DFT results

1. the second intermediate in the aqueous cleavage of the Si-O bond of Si(OH)2F-OH by H2F3⁻, 3 further explicit waters, etchant at 1 mol/L, associative path; at this point: adduct: B3LYP-D4/C-PCM Si–O distance to the leaving group 1.877 Å
2. second intermediate in the cleavage of the Si–O bond of the SiO2 cluster model SiF3-OSiH3 by HF2⁻ in aqueous solution, no further explicit waters, etchant at 1 mol/L, associative path; at this point: adduct: B3LYP-D4/C-PCM Si–O distance to the leaving group 1.982 Å
3. fourth transition state in the aqueous cleavage of the Si-O bond of Si(NH2)3-OSiH3 (a cluster model of silicon oxynitride) by HF with HCl, 3 further explicit waters, etchant at 1 mol/L, its parts already together, associative path; at this point: H transfer: B3LYP-D4/C-PCM Si–O distance to the leaving group 1.870 Å, imaginary frequency (absolute value) 521 cm-1
4. third intermediate in the aqueous cleavage of the Si-O bond of Si(CH3)2(OH)-OH (a cluster model of a low-k organosilicate) by water, 3 further explicit waters, in pure water, associative path; at this point: adduct: B3LYP-D4/C-PCM Si–O distance to the leaving group 1.814 Å